DFT (r2SCAN) gives Ta3Nb5W6 (No. 38) a mean Nb–neighbor distance (14 nearest neighbors) of 3.001 angstrom.